- HfZrTiNi3PdAs4 [Pm]: r2SCAN meta-GGA calculated Eg (with SOC) 0.00 eV
- Ca4NBr5 [C2/m]: r2SCAN+rVV10 average Bader volume per Ca atom 13.4 Å³, average Bader volume per N atom 23.7 Å³, average Bader volume per Br atom 37.0 Å³
- KTaSe₃ [P6₃mc, no. 186]: r2SCAN+rVV10 closest Ta–Se contact distance 2.46 Å, closest K–Se contact distance 3.62 Å
- MgMnRh₄Ga₂ [P4/mmm, no. 123]: r2SCAN meta-GGA logarithmic volume derivative of the magnetic moment 0.47, inverse volume compressibility 186 GPa